Simulation summary

| formula | case | method | remark | segregation energy from a substitutional site in bulk NiSi (negative if bound) [eV] |
|---|---|---|---|---|
| MnP-type NiSi with Mn substituted on Ni sites at the (011) twin boundary | solute on the Ni site 2.7 Å away from the interface plane, boundary area of 0.66 nm² per solute atom | r²SCAN | not checked against measurements | -0.08 |